Computed values

Q: What does r2SCAN+rVV10 shifted to the HSE06 gap give for MgPaI6 (C2/m)?
A: The threshold energy for direct absorption of 1 per micrometer is 4.14 eV, the calculated absorption onset relative to the band gap is 1.20 eV, the threshold energy for direct absorption of 10 per micrometer is 4.41 eV, the optical absorption coefficient for vertical transitions at a wavelength of 589 nm is 0.00 per μm and the η_max of an ideal 0.5 μm thick solar cell (direct transitions only) is 0.8 %.

Task: estimate the r2SCAN shifted to the HSE06 gap result for CdV2O6 (Pbcn).
Answer: threshold energy for direct absorption of 1 per micrometer 3.75 eV, calculated absorption onset relative to the band gap 0.05 eV, threshold energy for direct absorption of 10 per micrometer 3.88 eV, optical absorption coefficient for vertical transitions at a wavelength of 589 nm 0.00 per μm and η_max of an ideal 0.5 μm thick solar cell (direct transitions only) 0.4 %

Q: What does r2SCAN shifted to the HSE06 gap give for Tl₃Cd₂SnF₉ (P3̄m1, trigonal)?
A: The threshold energy for direct absorption of 1 per micrometer is 3.19 eV, the calculated absorption onset relative to the band gap is 0.01 eV, the threshold energy for direct absorption of 10 per micrometer is 3.52 eV, the optical absorption coefficient for vertical transitions at a wavelength of 589 nm is 0.00 per μm and the η_max of an ideal 0.5 μm thick solar cell (direct transitions only) is 2.8 %.

Q: What does r2SCAN shifted to the HSE06 gap give for LaInO3 (Imma)?
A: The threshold energy for direct absorption of 1 per micrometer is 4.67 eV, the calculated absorption onset relative to the band gap is 0.45 eV, the threshold energy for direct absorption of 10 per micrometer is 5.35 eV, the optical absorption coefficient for vertical transitions at a wavelength of 589 nm is 0.00 per μm and the η_max of an ideal 0.5 μm thick solar cell (direct transitions only) is 0.0 %.

Q: What does r2SCAN shifted to the HSE06 gap give for CsCF5 (Amm2)?
A: The threshold energy for direct absorption of 1 per micrometer is 6.87 eV, the calculated absorption onset relative to the band gap is 0.59 eV, the threshold energy for direct absorption of 10 per micrometer is 8.99 eV, the optical absorption coefficient for vertical transitions at a wavelength of 589 nm is 0.00 per μm and the η_max of an ideal 0.5 μm thick solar cell (direct transitions only) is 0.0 %.

Task: estimate the r2SCAN shifted to the HSE06 gap result for Na2(OH)Cl (P21/m).
Answer: threshold energy for direct absorption of 1 per micrometer 5.74 eV, calculated absorption onset relative to the band gap 0.09 eV, threshold energy for direct absorption of 10 per micrometer 6.89 eV, optical absorption coefficient for vertical transitions at a wavelength of 589 nm 0.00 per μm and η_max of an ideal 0.5 μm thick solar cell (direct transitions only) 0.0 %

Q: What does r2SCAN+U shifted to the HSE06 gap give for ZnFeGaO₄ (Imma, orthorhombic)?
A: The threshold energy for direct absorption of 1 per micrometer is 3.71 eV, the calculated absorption onset relative to the band gap is 0.66 eV, the threshold energy for direct absorption of 10 per micrometer is 4.56 eV, the optical absorption coefficient for vertical transitions at a wavelength of 589 nm is 0.00 per μm and the η_max of an ideal 0.5 μm thick solar cell (direct transitions only) is 0.7 %.

Task: estimate the r2SCAN+rVV10 shifted to the HSE06 gap result for CdGa₂Cl₈ (C2/m, monoclinic).
Answer: threshold energy for direct absorption of 1 per micrometer 5.31 eV, calculated absorption onset relative to the band gap 0.13 eV, threshold energy for direct absorption of 10 per micrometer 5.92 eV, optical absorption coefficient for vertical transitions at a wavelength of 589 nm 0.00 per μm and η_max of an ideal 0.5 μm thick solar cell (direct transitions only) 0.0 %

Task: estimate the r2SCAN shifted to the HSE06 gap result for NdC₆N₉ (Cmcm, orthorhombic) (remark: 4f levels left out).
Answer: threshold energy for direct absorption of 1 per micrometer 5.22 eV, calculated absorption onset relative to the band gap 0.37 eV, threshold energy for direct absorption of 10 per micrometer 5.51 eV, optical absorption coefficient for vertical transitions at a wavelength of 589 nm 0.00 per μm and η_max of an ideal 0.5 μm thick solar cell (direct transitions only) 0.0 %

Task: estimate the r2SCAN+rVV10 shifted to the HSE06 gap result for Rb₂LiDyCl₆ (P2₁/c, monoclinic) (remark: 4f levels left out).
Answer: threshold energy for direct absorption of 1 per micrometer 6.70 eV, calculated absorption onset relative to the band gap 0.14 eV, threshold energy for direct absorption of 10 per micrometer 6.84 eV, optical absorption coefficient for vertical transitions at a wavelength of 589 nm 0.00 per μm and η_max of an ideal 0.5 μm thick solar cell (direct transitions only) 0.0 %

Task: estimate the r2SCAN+U shifted to the HSE06 gap result for Zn₂FeV₃O₁₁ (P1̄, triclinic).
Answer: threshold energy for direct absorption of 1 per micrometer 3.51 eV, calculated absorption onset relative to the band gap 0.02 eV, threshold energy for direct absorption of 10 per micrometer 4.12 eV, optical absorption coefficient for vertical transitions at a wavelength of 589 nm 0.00 per μm and η_max of an ideal 0.5 μm thick solar cell (direct transitions only) 1.2 %

Task: estimate the r2SCAN+rVV10 shifted to the HSE06 gap result for Rb₂CeAcS₄ (P2/m, monoclinic).
Answer: threshold energy for direct absorption of 1 per micrometer 3.33 eV, calculated absorption onset relative to the band gap 0.13 eV, threshold energy for direct absorption of 10 per micrometer 5.43 eV, optical absorption coefficient for vertical transitions at a wavelength of 589 nm 0.00 per μm and η_max of an ideal 0.5 μm thick solar cell (direct transitions only) 1.5 %

Task: estimate the r2SCAN shifted to the HSE06 gap result for Ba₇Sr₅Mo₄N₁₆ (P2₁, monoclinic).
Answer: threshold energy for direct absorption of 1 per micrometer 3.16 eV, calculated absorption onset relative to the band gap 0.09 eV, threshold energy for direct absorption of 10 per micrometer 3.49 eV, optical absorption coefficient for vertical transitions at a wavelength of 589 nm 0.00 per μm and η_max of an ideal 0.5 μm thick solar cell (direct transitions only) 3.0 %

Q: What does r2SCAN shifted to the HSE06 gap give for CsNaBe₂F₆ (C2/c, monoclinic)?
A: The threshold energy for direct absorption of 1 per micrometer is 9.34 eV, the calculated absorption onset relative to the band gap is 0.26 eV, the threshold energy for direct absorption of 10 per micrometer is 10.42 eV, the optical absorption coefficient for vertical transitions at a wavelength of 589 nm is 0.00 per μm and the η_max of an ideal 0.5 μm thick solar cell (direct transitions only) is 0.0 %.

Q: What does r2SCAN+rVV10 shifted to the HSE06 gap give for NaIn₂NpCl₆ (C2/m, monoclinic)?
A: The threshold energy for direct absorption of 1 per micrometer is 3.75 eV, the calculated absorption onset relative to the band gap is 0.84 eV, the threshold energy for direct absorption of 10 per micrometer is 4.93 eV, the optical absorption coefficient for vertical transitions at a wavelength of 589 nm is 0.00 per μm and the η_max of an ideal 0.5 μm thick solar cell (direct transitions only) is 1.1 %.

Q: What does r2SCAN+U shifted to the HSE06 gap give for CuMgNiF₆ (P4₂nm, tetragonal)?
A: The threshold energy for direct absorption of 1 per micrometer is 5.51 eV, the calculated absorption onset relative to the band gap is 1.33 eV, the threshold energy for direct absorption of 10 per micrometer is 6.09 eV, the optical absorption coefficient for vertical transitions at a wavelength of 589 nm is 0.00 per μm and the η_max of an ideal 0.5 μm thick solar cell (direct transitions only) is 0.0 %.